First-principles data

vdW-DF3-opt2 gives PdTi$_5$ (P4/mmm, no. 123) (ε_[001] = +1.6%, uniaxial) a near-Fermi-level density of states (DOS, window half-width ≈ 0.2 eV) of 1.286 states/eV per atom. RPA@r2SCAN gives AuW$_2$ (I4/mmm, no. 139) an enthalpy of formation of 0.45 eV per atom. vdW-DF-cx predicts that CuO$_2$Sn (C2/m, no. 12) has a max. atomic spin moment m$_s$ of 0.469 Bohr magnetons. PET-OMat-S (machine-learned potential) gives Pb$_5$Se$_4$Te (P6$_3$/mmc, no. 194) a cell volume per atom of 38.3 Å^3/atom. PET-OMat-S (machine-learned potential) gives HfPd$_8$ (I4/mmm, no. 139) a cell volume per atom of 15.7 Å^3/atom. DFT (PBEsol) predicts that Al$_3$Co$_4$Ni (P4mm, no. 99) (applied [001]–[100] shear of +1.12%) has an avg. NN distance r$_{NN}$ of 2.385 angstrom, a minimum first-shell distance around Ni of 2.359 angstrom and a longest Ni–X distance (X = first-shell neighbor) of 2.543 angstrom. vdW-DF gives C$_2$Ga$_2$NbZr$_3$ (P$\bar{3}$m1, no. 164) (P$\bar{3}$m1 ordering, 17% unlike pairs) (remark: doubtful: it includes the strain energy of another functional's geometry) a ΔE vs. P3m1 order of 0.033 meV per atom. r2SCAN meta-GGA predicts that Ag$_6$Au$_2$Bi (Immm, no. 71) (applied [100]–[001] shear of +2.25%) (remark: doubtful) has a near-Fermi-level density of states (DOS, window half-width ≈ 0.2 eV) of 0.245 states/eV per atom. WC gives B8 BeTe (at 5 gigapascals) a near-Fermi-level density of states (DOS, window half-width ≈ 0.2 eV) of 0.164 states/eV per atom and a Fermi velocity averaged over the Fermi surface of 5.916 10⁵ m/s. r2SCAN meta-GGA gives Cr$_3$Pt (Pm$\bar{3}$m, no. 221) a bulk modulus K of 284 GPa. HSE06+D3 predicts that C$_8$H$_{12}$S$_4$ (P$\bar{1}$, no. 2) (at 1.5 gigapascals) (remark: doubtful) has an effective mass of electrons of 1.84 m0. DFT-LDA gives MoPtCo6 (P4/mmm) a net magnetization of 0.63 μB per atom. HISS predicts that B$_4$Fe$_4$PdPt (P4/m, no. 83) (NSP calculation) has a calculated band gap of 0.00 eV. SevenNet-l3i5 (machine-learned potential) gives Sn2GeSi5 (Imm2) a cell volume per atom of 24.4 Å^3/atom. DFT (PBEsol) predicts that Cs2InI5 (P4/mmm) (remark: doubtful) has an average high-frequency dielectric constant of 3.977 and a n$_∞$ (orientational average) of 1.994. SOGGA predicts that CuIn$_3$Mn$_2$ (P4/mmm, no. 123) has an enthalpy of formation of 0.17 eV per atom.